The (N(O)–O(N)) defect complex in Si2N2O (space group No. 36) (charge -1, spin 1/2, about C1 symmetry, nucleus: N with 3 Si at 1.73 to 1.74 Å, 2.69 Å from the atom with the most spin) was studied in DD-PBE0 on HSE06 geometries (remark: this charge is never the stable one), where its ¹⁴N Fermi contact hyperfine constant equals 8.76 MHz, its ¹⁴N anisotropic hyperfine constant b (A∥ = a + 2b) equals 2.52 MHz, its e²Qq/h (¹⁴N) equals -2.05 MHz and its Voronoi atomic spin population ρ equals 0.057 electrons.

B(N) in h-BN (space group No. 194) (at the measured lattice, charge +1, spin 1/2, about C1 symmetry, nucleus: N with 3 B at 1.44 to 1.47 Å, 2.81 Å from the atom with the most spin) was studied in hybrid DFT (HSE06) (remark: the state is in doubt), where its ¹⁴N Fermi contact hyperfine constant equals 9.02 MHz, its ¹⁴N anisotropic hyperfine constant b (A∥ = a + 2b) equals 2.47 MHz, its e²Qq/h (¹⁴N) equals -0.46 MHz, its quadrupole asymmetry parameter equals 0.71, its Voronoi atomic spin population ρ equals 0.036 electrons and its spin-up minus spin-down s occupation in the atom's PAW sphere equals 0.003 electrons.

Sr(Al) in 2H-AlN (charge 0, spin 1/2, about Cs symmetry, nucleus: N with 3 Al at 1.90 to 1.93 Å and 1 Sr at 2.28 Å, with the most spin) was studied in PBEsol on HSE06 geometries, where its ¹⁴N Fermi contact hyperfine constant equals 15.6 MHz, its ¹⁴N anisotropic hyperfine constant b (A∥ = a + 2b) equals 25.6 MHz, its e²Qq/h (¹⁴N) equals 3.01 MHz and its Voronoi atomic spin population ρ equals 0.539 electrons.

The (In(Ga)–V(Ga)) defect complex in wurtzite GaN (charge 0, spin 3/2, about Cs symmetry, nucleus: N with 3 Ga at 1.94 Å, with the most spin) was studied in hybrid DFT (HSE06), where its ¹⁴N Fermi contact hyperfine constant equals 11.9 MHz, its ¹⁴N anisotropic hyperfine constant b (A∥ = a + 2b) equals 12.4 MHz, its e²Qq/h (¹⁴N) equals 3.99 MHz, its quadrupole asymmetry parameter equals 0.01, its Voronoi atomic spin population ρ equals 0.819 electrons and its spin-up minus spin-down s occupation in the atom's PAW sphere equals 0.023 electrons.

Cd(Si) in β-Si3N4 (space group No. 176) (charge 0, spin 1, about Cs symmetry, nucleus: N with 3 Si at 1.72 to 1.73 Å, 4.8 Å from the atom with the most spin, mean of 2 alike) was studied in PBEsol on HSE06 geometries, where its ¹⁴N Fermi contact hyperfine constant equals 0.90 MHz, its ¹⁴N anisotropic hyperfine constant b (A∥ = a + 2b) equals 1.49 MHz, its e²Qq/h (¹⁴N) equals -1.83 MHz and its Voronoi atomic spin population ρ equals 0.057 electrons.